{"formula": "BaFe4Sb2O12", "sg": "I4/m", "xc": "r2SCAN+U shifted to the HSE06 gap", "ordinary-ray index of refraction at a wavelength of 589 nm": 2.08, "RI at 589 nm (along c)": 2.17}
{"formula": "Rb3Mg2SnF9", "sg": "P-3m1", "xc": "r2SCAN shifted to the HSE06 gap", "ordinary-ray index of refraction at a wavelength of 589 nm": 1.59, "RI at 589 nm (along c)": 1.58}
{"formula": "monoclinic K2La4Cu4S9", "sg": "C2/m, monoclinic", "xc": "r2SCAN shifted to the HSE06 gap", "refractive index (589 nm, 32° from c)": 2.61, "RI at 589 nm (vibration direction 50° from a)": 2.66, "refractive index along the b axis at 589 nm": 2.70}
{"formula": "BaPdPuS3", "sg": "P21/m", "xc": "r2SCAN shifted to the HSE06 gap", "refractive index along the b axis at 589 nm": 1.67, "RI at 589 nm (along a)": 2.48, "refractive index at 589 nm normal to the ab plane": 2.68}